Computed values

Within r²SCAN+rVV10, Sc$_{4}$Tl$_{2}$O in I4/mmm is found to have a work of adhesion to Al(111) by r2SCAN+rVV10 of 1.80 J/m², an energy of the interface with Al(111) by r2SCAN+rVV10 of 0.28 J/m² and a wetting ratio with Al(111) by r2SCAN+rVV10 of 0.823.
La$_{2}$O$_{2}$Te in I4/mmm (partner: Al(111), face: (1 0 0)) was studied in r²SCAN+rVV10, where its work of adhesion to Al(111) by r2SCAN+rVV10 equals 1.11 J/m², its wetting ratio with Al(111) by r2SCAN+rVV10 equals 0.506 and its energy of the interface with Al(111) by r2SCAN+rVV10 equals 1.32 J/m².
Within r²SCAN+rVV10, Mg3Al in Pm-3m is found to have a work of adhesion to Al(111) by r2SCAN+rVV10 of 1.49 J/m², an energy of the interface with Al(111) by r2SCAN+rVV10 of 0.31 J/m² and a wetting ratio with Al(111) by r2SCAN+rVV10 of 0.68.
Within r²SCAN+rVV10, CaLa$_{2}$Bi$_{2}$ in P4/mbm is found to have a work of adhesion to Al(111) by r2SCAN+rVV10 of 1.30 J/m² and a wetting ratio with Al(111) by r2SCAN+rVV10 of 0.591.